First-principles data

r²SCAN predicts that trigonal Ge3Si3N8 [P31c, no. 159] ((0001) plane strained biaxially by +3%) (remark: doubtful) has a hole mass (harmonic mean over directions) of 1.278 m_e and an energy relative to the unstrained cell of 26.76 meV/atom. r²SCAN gives Ge3Sn3N8 [P-6] (remark: doubtful) a hole mass (harmonic mean over directions) of 1.739 m_e. GGA-PBEsol gives tetragonal SnHfO4 [P-421m, no. 113] (under uniaxial strain of +3% in the [110] direction, other dimensions fixed) a hole mass (harmonic mean over directions) of 1.740 m_e, an energy relative to the unstrained cell of 12.93 meV/atom and a uniaxial stress, positive in tension of 11.22 GPa. r²SCAN predicts that monoclinic ScAl3O6 [Cm, no. 8] ((100) plane strained biaxially by +2.4%) has a hole mass (harmonic mean over directions) of 3.863 m_e, an energy relative to the unstrained cell of 11.33 meV/atom and a mean in-plane stress, positive in tension of 7.392 GPa. GGA-PBE gives Zn2HfPbO6 [R3] (remark: doubtful) a hole mass (harmonic mean over directions) of 3.260 m_e. r²SCAN gives tetragonal BST50 [P4/mmm, no. 123] ((001) plane strained biaxially by +3%) a hole mass (harmonic mean over directions) of 1.208 m_e. rev-vdW-DF2 gives monoclinic Pb8S3Se5 [Pm, no. 6] ((001) plane strained biaxially by +1.6%) a hole mass (harmonic mean over directions) of 0.157 m_e, an energy relative to the unstrained cell of 5.105 meV/atom and a mean in-plane stress, positive in tension of 1.759 GPa. r²SCAN+rVV10 gives WMoS4 [Pmma] (at 3 GPa) a hole mass (harmonic mean over directions) of 0.620 m_e. r²SCAN+rVV10 gives cubic perovskite GeTiO3 (remark: doubtful) a hole mass (harmonic mean over directions) of 1.434 m_e. r²SCAN gives orthorhombic manganese silicon nitride [Pna21, no. 33] a hole mass (harmonic mean over directions) of 1.350 m_e and a largest spin moment on one atom of 4.265 μB. r²SCAN predicts that rhombohedral ScCu3Se3 [R-3, no. 148] ((0001) plane strained biaxially by +3%) (remark: doubtful: the result may have an error that comes from the set-up or the analysis) has a hole mass (harmonic mean over directions) of 0.601 m_e. GGA-PBE gives monoclinic HfSi2GeO8 [P2/m, no. 10] a hole mass (harmonic mean over directions) of 1.569 m_e. GGA-PBEsol predicts that orthorhombic HfZrTi2S8 [Pmm2, no. 25] has a hole mass (harmonic mean over directions) of 0.320 m_e. GGA-PBEsol predicts that wurtzite aluminum arsenide [P63mc, no. 186] has a hole mass (harmonic mean over directions) of 0.290 m_e, a shear modulus (Hill average) of 38.88 GPa, a Young's modulus (Hill average) of 98.84 GPa, an elastic constant C11 of 129.8 GPa and an elastic constant C12 of 48.93 GPa. When AlAs (F-43m) is measured, the shear modulus is 44 GPa and the Young's modulus is 116 GPa. GGA-PBE gives cubic Pb2ZrHfO6 [Fm-3m, no. 225] a hole mass (harmonic mean over directions) of 0.456 m_e. DFT-LDA predicts that trigonal ScGe2SbS5 [P3m1, no. 156] has a hole mass (harmonic mean over directions) of 0.658 m_e.